{"formula": "gallium monophosphide", "case": "substitutional Cl on the P site (Cl_P), neutral, Cl relaxed off-center", "xc": "DFT-HSE06", "Cl–Ga distance for the 2 nearest Ga atoms among the neighbors of Cl and of its initial site [Å]": 2.37, "interatomic distance between Cl and the 3rd through 4th nearest of the gallium atoms neighboring it or its unrelaxed position [Å]": 2.89}